First-principles data

According to DFT (r2SCAN), an O atom (bonded to 1 Ga and 2 Zn; 3.01 Å from the defect) at interstitial H (charge -1; as H on metal; nearest metals Ga at 1.7 Å, Zn at 1.7 Å, Ga at 3.0 Å, In at 3.3 Å and Ga at 3.4 Å) in amorphous InGaZnO4 (remark: not checked against measurements; a learned potential made the glass; the structure isn't a minimum in HSE06; usually not the lowest form at this charge; without the cell's charged background, about 0.2 eV higher per unit of positive charge; with the core hole its sign may differ) has an O 1s BE shift (initial state only) vs. mean O BE of the defect-free film of 0.04 eV and a defect-induced initial-state shift in the O 1s binding energy of the same atom of 0.09 eV.
According to DFT (r2SCAN), an O atom (bonded to 1 In, 1 Ga and 1 Zn; 3.70 Å from the defect) at interstitial H (charge +1; as a hydroxyl; nearest metals Ga at 2.4 Å, In at 2.6 Å, In at 2.7 Å, In at 2.8 Å and In at 3.1 Å) in In-Ga-Zn oxide (amorphous, 2:1:3 metal atomic ratio) (remark: not checked against measurements; a learned potential made the glass; without the cell's charged background, about 0.2 eV higher per unit of positive charge; with the core hole its sign may differ) has an O 1s BE shift (initial state only) vs. mean O BE of the defect-free film of -0.08 eV and a defect-induced initial-state shift in the O 1s binding energy of the same atom of 0.19 eV.
According to DFT (r2SCAN), an O atom (bonded to 3 Ga; 3.50 Å from the defect) at an O vacancy holding two H (charge 0; as two H on metals; the missing O was bonded to 4 Ga; nearest metals Ga at 1.8 Å, Ga at 2.1 Å, Ga at 2.2 Å, Ga at 2.3 Å and Ga at 3.2 Å) in Ga2O3 (amorphous) (remark: not checked against measurements; a learned potential made the glass; with the core hole its sign may differ) has an O 1s BE shift (initial state only) vs. mean O BE of the defect-free film of -0.01 eV and a defect-induced initial-state shift in the O 1s binding energy of the same atom of 0.08 eV.
According to DFT (r2SCAN), an O atom (bonded to 1 In, 1 Ga and 1 Zn; 2.69 Å from the defect) at interstitial H (charge -1; as H on metal; nearest metals Zn at 1.7 Å, In at 2.0 Å, Ga at 2.7 Å, In at 3.2 Å and In at 3.3 Å) in In-Ga-Zn oxide (amorphous, 2:1:1 metal atomic ratio) (remark: not checked against measurements; a learned potential made the glass; usually not the lowest form at this charge; without the cell's charged background, about 0.2 eV higher per unit of positive charge; with the core hole its sign may differ) has an O 1s BE shift (initial state only) vs. mean O BE of the defect-free film of -0.10 eV and a defect-induced initial-state shift in the O 1s binding energy of the same atom of -0.29 eV.